Simulation summary

Ce$_{2}$NpO$_{6}$ in P-3m1, #164
functional: r²SCAN+U
avg. Bader charge (Ce): 2.42 e
avg. Bader charge (Np): 2.58 e
avg. Bader charge (O): -1.24 e